Simulation summary

| Compound | Method | Energy relative to the Pm-3n phase [meV per atom] |
|---|---|---|
| alpha-W | EAM (force field) | -335.8 |